Task: estimate the r2SCAN result for monoclinic SrGe<sub>2</sub>O<sub>5</sub> (C2/c, monoclinic).
Answer: electron density-of-states effective mass 0.45 m0, valence-band DOS effective mass 7.87 m0, minimum energy separation to the next conduction band for states near the CBM 0.68 eV, smallest principal value of the conduction-band effective mass tensor 0.45 m0, largest principal value of the conduction-band effective mass tensor 0.46 m0 and abs(E<sub>c</sub>↑ − E<sub>c</sub>↓) 0.00 eV

Q: What does r2SCAN give for rhombohedral ScWN<sub>3</sub> (R3c, rhombohedral)?
A: The electron density-of-states effective mass is 2.47 m0, the valence-band DOS effective mass is 9.73 m0, the minimum energy separation to the next conduction band for states near the CBM is 0.13 eV, the smallest principal value of the conduction-band effective mass tensor is 0.59 m0, the largest principal value of the conduction-band effective mass tensor is 0.93 m0 and the abs(E<sub>c</sub>↑ − E<sub>c</sub>↓) is 0.00 eV.

Task: estimate the r2SCAN result for cubic Sc<sub>3</sub>In<sub>5</sub>O<sub>12</sub> (Ia-3d, cubic).
Answer: electron density-of-states effective mass 0.32 m0, valence-band DOS effective mass 9.05 m0, minimum energy separation to the next conduction band for states near the CBM 1.45 eV, smallest principal value of the conduction-band effective mass tensor 0.33 m0, largest principal value of the conduction-band effective mass tensor 0.33 m0 and abs(E<sub>c</sub>↑ − E<sub>c</sub>↓) 0.00 eV

Task: estimate the r²SCAN+rVV10 result for trigonal Li<sub>2</sub>TeCl<sub>6</sub> (P-31m, trigonal).
Answer: electron density-of-states effective mass 1.48 m0, valence-band DOS effective mass 1.86 m0, minimum energy separation to the next conduction band for states near the CBM 0.17 eV, smallest principal value of the conduction-band effective mass tensor 1.38 m0, largest principal value of the conduction-band effective mass tensor 2.53 m0 and abs(E<sub>c</sub>↑ − E<sub>c</sub>↓) 0.00 eV